Computed values

B4 ZnO, Sb-for-Zn substitution ($\mathrm{Sb_{Zn}}$), charge +2, spin 1/2, about C3v symmetry, nucleus: O with 1 Sb at 1.99 Å and 3 Zn at 2.08 to 2.10 Å, 1.99 Å from the atom with the most spin, mean of 3 alike | DD-PBE0 on HSE06 geometries (remark: this charge is never the stable one) | ¹⁷O Fermi contact term: -128 MHz | uniaxial hyperfine constant b of the oxygen-17 nucleus (A∥ = a + 2b): -25.1 MHz | ¹⁷O quadrupole coupling constant: -3.81 MHz | Voronoi spin population of the atom: 0.149 electrons